DFT (r2SCAN) predicts that Y2RhZn3 (space group Cm) has a number of 4d electrons per yttrium atom in filled states of 2.4, a normalized first moment of the occupied Y 4d projected density of states about E_F of -2.09 eV, a number of 4d electrons per rhodium atom in filled states of 8.6, a normalized first moment of the occupied Rh 4d projected density of states about E_F of -2.25 eV, a number of 3d electrons per zinc atom in filled states of 9.9 and a normalized first moment of the occupied Zn 3d projected density of states about E_F of -7.32 eV.